Calculated properties

We ran HSE06 hybrid DFT on Ca2CoNi3 [#12] (remark: doubtful: the cell isn't fully relaxed) and found that its density of states within about 0.4 eV of the Fermi level is 0.299 states/eV per atom, its spin polarisation near the Fermi level is -0.78 % and its largest spin moment on one atom is 2.085 μB.

We ran GGA-PBEsol on KUCuS3 [#63] (+1.5% strain along [001], no Poisson relaxation) and found that its density of states within about 0.4 eV of the Fermi level is 0.959 states/eV per atom, its spin polarisation near the Fermi level is 97.46 %, its largest spin moment on one atom is 1.788 μB, its energy relative to the unstrained cell is 1.826 meV/atom and its uniaxial stress, positive in tension is 1.708 GPa.

When MoSi3C4 [#25] (ordered Pm structure) is calculated with vdW-DF2, the density of states within about 0.4 eV of the Fermi level is 0.300 states/eV per atom.

We ran MGGAC on VFePd4 [#65] and found that its density of states within about 0.4 eV of the Fermi level is 0.717 states/eV per atom, its spin polarisation near the Fermi level is 23.43 % and its largest spin moment on one atom is 3.276 μB.

We ran r2SCAN meta-GGA on TiNb3Co7Cu [#160] (uniaxial strain ε = -1.5% along [11-20]) and found that its density of states within about 0.4 eV of the Fermi level is 1.292 states/eV per atom, its energy relative to the unstrained cell is 2.825 meV/atom and its uniaxial stress, positive in tension is -4.947 GPa.

We ran GGA-PBEsol on Y2Cu4As5 [#139] (uniaxial strain ε = +1.6% along [110]) and found that its density of states within about 0.4 eV of the Fermi level is 0.303 states/eV per atom, its energy relative to the unstrained cell is 1.700 meV/atom and its uniaxial stress, positive in tension is 1.827 GPa.

We ran GGA-PBEsol on Au6In5 [C2/m] and found that its density of states within about 0.4 eV of the Fermi level is 0.330 states/eV per atom.

When MnCuCo4Sn2 [P4/mmm] (+0.75% biaxial strain in the (001) plane) is calculated with HSE06 hybrid DFT (remark: doubtful: it relaxed to a cell whose proportions differ from the given one's by over 8%), the density of states within about 0.4 eV of the Fermi level is 0.310 states/eV per atom, the spin polarisation near the Fermi level is -27.74 %, the largest spin moment on one atom is 4.068 μB, the energy relative to the unstrained cell is 0.218 meV/atom and the mean in-plane stress, positive in tension is 0.804 GPa.

We ran r2SCAN+rVV10 on GeSi9C2 [P3m1] (on the lattice of SnSi9C2) and found that its density of states within about 0.4 eV of the Fermi level is 0.107 states/eV per atom.

We ran vdW-DF-cx on La2Co2PbGe3Si2 [C2] and found that its density of states within about 0.4 eV of the Fermi level is 0.399 states/eV per atom.

When Fe6Mg2SnPb3 [#44] (external pressure of 9 GPa) is calculated with r2SCAN meta-GGA, the density of states within about 0.4 eV of the Fermi level is 0.616 states/eV per atom, the spin polarisation near the Fermi level is -49.97 % and the largest spin moment on one atom is 2.542 μB.

We ran PBEsol+D3(BJ) on Al2PAs [#164] and found that its density of states within about 0.4 eV of the Fermi level is 0.195 states/eV per atom.

We ran HSE06 hybrid DFT on Hf2IrPdSi2 [#31] and found that its density of states within about 0.4 eV of the Fermi level is 0.380 states/eV per atom.

When C26H12Cl4GaS14 [#11] is calculated with TM (remark: doubtful: the average over energy may be far from the value at the Fermi level itself, and can even change the other way), the density of states within about 0.4 eV of the Fermi level is 0.055 states/eV per atom.

We ran vdW-DF2 on Ta7VC4 [#6] and found that its density of states within about 0.4 eV of the Fermi level is 0.332 states/eV per atom.

We ran BLYP on Ag2B [#71] (external pressure of 4 GPa) and found that its density of states within about 0.4 eV of the Fermi level is 0.415 states/eV per atom.

When Nb6W5Ni [#71] is calculated with HSE06 hybrid DFT, the density of states within about 0.4 eV of the Fermi level is 0.582 states/eV per atom.

When TiIr2 [#62] is calculated with GGA-PBEsol, the density of states within about 0.4 eV of the Fermi level is 0.641 states/eV per atom, the shear modulus (Hill average) is 153.2 GPa, the Young's modulus (Hill average) is 390.6 GPa, the energy relative to the Cmmm structure is 46.60 meV/atom, the Poisson's ratio (Hill average) is 0.275 and the longitudinal speed of sound in a polycrystal is 5.434 km/s.

When FeIr2Zn [#123] ((001) in-plane biaxial strain of +3%, no out-of-plane cell relaxation) is calculated with GGA-PBEsol, the density of states within about 0.4 eV of the Fermi level is 0.896 states/eV per atom, the largest spin moment on one atom is 2.525 μB, the orbital moment of the most magnetic element is 0.108 μB, the energy relative to the unstrained cell is 34.08 meV/atom and the mean in-plane stress, positive in tension is 13.17 GPa.

When BaGd2S3 [#12] is calculated with r2SCAN meta-GGA, the density of states within about 0.4 eV of the Fermi level is 0.449 states/eV per atom and the largest spin moment on one atom is 7.083 μB.

We ran HSE06 hybrid DFT on Y3Li4Ge4 [#71] (at the lattice parameters of Y3Cu4Ge4) and found that its density of states within about 0.4 eV of the Fermi level is 0.184 states/eV per atom.

We ran GGA-PBEsol on CoNi2O4 [#227] (at the lattice parameters of CoFe2O4) (remark: doubtful) and found that its density of states within about 0.4 eV of the Fermi level is 0.396 states/eV per atom, its spin polarisation near the Fermi level is -80.47 % and its largest spin moment on one atom is 2.284 μB.

When Pu3Pb [#99] is calculated with GGA-PBEsol, the density of states within about 0.4 eV of the Fermi level is 3.417 states/eV per atom and the largest spin moment on one atom is 5.117 μB.

When AlBNAs [#156] is calculated with optB86b-vdW, the density of states within about 0.4 eV of the Fermi level is 0.186 states/eV per atom.